Computed values

formula, symmetry, theory, volume per atom [Å³ per atom]
Na2Li2NpO4, C2/m, r²SCAN+U, 13